First-principles data

compound; space group; case; functional; result
Sc2RuSi2; P4/mbm; -; DFT (r2SCAN); "reflectance dip wavelength 550 nm; reflectance at the dip 45 %"
Ra4La2RuSbO12; R-3m; 99Ru Mössbauer spectrum; DFT (r2SCAN); "Ru Mössbauer isomer shift with respect to ruthenium metal 0.07 mm/s; eQV_zz(Ru) 0.01 mm/s; Vzz at the Ru nucleus 0.159 ×10²¹ V/m²; EFG asymmetry parameter η at the Ru site 0.36"